First-principles data

When CoNiSi4 (R-3m, rhombohedral) is calculated with SCAN, the D(E) averaged from about 0.4 eV below to about 0.4 eV above EF is 0.180 states/eV per atom.